DFT results

Formula & Symmetry & Case & Functional & Surface energy σ [J m⁻²] \\
\hline
SrMgSn(001) & #62 & 17.5 Å thick layer & DFT-PBEsol & 0.76 \\